First-principles data

Task: estimate the DFT-PBEsol result for Mn at the Σ13 (431)[-111] symmetric tilt grain boundary in bcc Mo (substituting for Mo, 0.99 solute atoms per nm²) (remark: the functionals differ on the solute's moment).
Answer: magnetic moment of the Mn solute 0.70 μB